formula  space group  system  method  remark  result
a-Ta₂O₅ with an OH site density of 4.7 sites/nm²  -  inhibitor layer of acetic acid (bound by AcOH + OH* → C2H3O2* + H2O), surface cell area 1.27 nm², 0.8 molecules nm⁻²  r²SCAN+rVV10  one patch of a glass that a learned potential made; the slab has a lower form  van der Waals surface coverage 0.16; widest opening diameter 10.2 Å; average height of each molecule's highest atom above the surface 0.7 Å
amorphous In-Ga-Zn oxide (In:Ga:Zn = 2:2:1)  -  Ga atom (bonded to 4 O at 1.81 to 1.88 Å), defect-free, quenched sample 1  HSE06 on r²SCAN geometries  such values missed their lab check; a learned potential made the glass; the sign means little, as η is near 1  ⁷¹Ga quadrupole coupling C_Q (eQV_zz/h) 9.3 MHz
loss of one Se atom from Se(CF₃) to give CF₃ in the gas phase  -  -  B2GP-PLYP-D3(BJ)//ωB97X-D3(BJ)  not checked against measurements  bond dissociation energy (BDE) at 0 K 2.52 eV
HCHO adsorbed on Si(100)-(2×1), with one OH and one H on each dimer, and every OH on the same side of the row  -  coverage 0.85 per nm², intact  ωB97M-V//r²SCAN+rVV10  not checked against measurements; at best metastable, as a reacted form is lower in r2SCAN+rVV10  E_ads (negative for stable adsorption) -0.48 eV
a-InGaZnO₄ (cooling rate 270 K/ps)  -  In atom (with a share of the trapped electrons; neighbours O at 2.08, 2.13 and 2.29 Å; nearest metal In at 3.08 Å; 1.74 Å from the defect) at an O vacancy (charge 0; the missing O was bonded to 2 In and 1 Ga; nearest metals In at 1.7 Å, In at 2.1 Å, Ga at 2.4 Å, Ga at 3.1 Å and Ga at 3.4 Å)  LAK ΔSCF on r²SCAN geometries  not checked against measurements; a learned potential made the glass; the structure isn't a minimum in HSE06  In 3d binding energy relative to the average for indium in the defect-free film -0.66 eV
clean RuAl(110) surface  -  surface Al atom (bonded to 6 Ru and 2 Al, and to O of the adsorbate; 0.1 Å above the adsorbate-free surface's top heavy atom) beside intact adsorbed CF3COOH, surface coverage 1.00 nm⁻²  r²SCAN ΔSCF on r²SCAN+rVV10 geometries  its lab check passed, but had no case like this  XPS chemical shift of Al 2p3/2 from the substrate component 0.68 eV; initial-state contribution to the substrate-referenced aluminum 2p3/2 binding-energy shift 0.75 eV; Al 2p3/2 core-level shift from the substrate line (final-state part only) -0.07 eV
zinc-blende AlP  F-43m  vacancy on P's site, charge +1, no free-carrier scattering, 1e20 defects/cm³  r²SCAN + T-matrix and Boltzmann transport  this method missed its lab check on dopants that give free carriers; the defect's scattering is probably a little low; a lower structure may have been missed; this charge state may not be the stable one; rough, as an atom is too loosely held to be harmonic  suppression of the phonon thermal conductivity at 300 K 67 %; 1/κ_defective − 1/κ_pristine at 300 K 19 m K/kW
amorphous-phase HfF₄  -  reaction Hf* + 4 F* + 2 SiBr4(g) → Hf vacancy + HfF2Br2(g) + 2 SiFBr3(g) at a top Hf atom (originally bonded to 6 F), 1.39 nm² surface cell  RPBE//r²SCAN+rVV10  r2SCAN+rVV10 missed its lab check on which materials etch; one site of one small amorphous model  overall ΔE per removed atom 0.24 eV
pre-reaction complex of the gas-phase ligand exchange SiH₂Cl₂ + AlI₃ → SiH₂ClI + AlClI₂  -  singlet spin state  PW6B95-D3(BJ)//ωB97X-D3(BJ)  not checked against measurements  relative enthalpy at 298 K (vs. separated reactants) -38.4 kJ/mol
wurtzite Al0.67Sc0.33N with Be on 12.5% of the cation sites and compensating vacancies on 4.17% of the N sites  -  stress-free, one quasi-random Al26Sc16Be6N46 cell  r²SCAN+rVV10  -  ε11^S (static, ⊥ c) 9.80; clamped static relative permittivity along the c axis 15.32
decomposition of surface-bound WO₂Br to surface-bound WOBr and oxygen adatom on W(110)  -  -  RPBE//rev-vdW-DF2  this method puts whole depositions too far uphill  ΔE of reaction with adsorbates at infinite separation -0.84 eV
180° domain wall on (010) in polar orthorhombic (Pca21) ZrO₂  -  reversed tetragonal pattern, in-register polar layers, locally Pbca, under +2% biaxial strain across the polar axis  LDA on r²SCAN+rVV10 geometries  not checked against measurements  domain wall energy 0.7 mJ/m²; DW motion barrier for a uniform one-step displacement of the whole wall, O confined to its cation tetrahedron 558.1 mJ/m²